At the r²SCAN level, an O atom (bonded to 2 Ga and 1 Zn; 2.48 Å from the defect) at interstitial H (charge -1; as H on metal; nearest metals Ga at 1.7 Å, In at 2.3 Å, Ga at 2.5 Å, Ga at 2.6 Å and Zn at 3.1 Å) in InGaZnO4 quenched into the amorphous state at 270 K ps⁻¹ (remark: such values missed their lab check; a learned potential made the glass; usually not the lowest form at this charge) shows a quadrupole coupling C_Q of ¹⁷O of 4.93 MHz and a field-gradient asymmetry η of 0.33.